compound & system & method & remark & enthalpy of mixing from the two-dimensional end members SrFI and BaFI of the same structure type [meV/atom] \\
\hline
ordered Ba$_{0.25}$Sr$_{0.75}$FI & ultrathin sheet & PBEsol & doubtful: the cell and its end members may not have kept one structure & 8.249 \\